DFT results

Q: What does HSE06 at r2SCAN's lattice give for Mg-site B next to Mg-site Sc in rocksalt magnesium oxide (q = -1, point group Cs)?
A: The B–O bond length at the defect is 1.370 angstrom.

Task: estimate the rev-vdW-DF2 result for Mn substituting for Sc at the coincidence interface of Al3Sc(111) with two sheets of graphene (one solute atom per 0.87 nm², matched at 3:16 surface cells, rotated by 30°, graphene strained by 1.8% and 1.8%) (remark: not checked against measurements; an idealized interface, with no sites tried inside the graphene).
Answer: solute segregation energy to the energetically preferred site from a substitutional site in bulk Al3Sc (negative if bound) -0.57 eV

Task: estimate the HSE result for oxygen-vacancy–hydrogen complex near the interface of an amorphous HfO2 film on amorphous InGaZnO4 (in the amorphous HfO2, 1.1 Å away from interface 1) (remark: one site in one model; the defect moves or rebonds away from this site; a lower state of another sort isn't counted; a lower structure may be missing; the passivant doesn't stay bonded at the defect; its depth differs with its charge; not checked against measurements).
Answer: binding energy Eb referenced to an isolated H atom, positive for a bound state, with the defect charge unchanged at +2 -0.23 eV

Q: What does PBEsol on HSE06 geometries give for Al-site La next to the Cu interstitial in corundum (alumina) (charge 0, spin 1/2, about C1 symmetry, nucleus: Cu with 3 O at 1.95 to 2.00 Å and 1 Al at 2.17 Å, part of the defect and with the most spin) (remark: this charge is never the stable one)?
A: The spin density integrated over the atom's Voronoi cell is 0.261 electrons.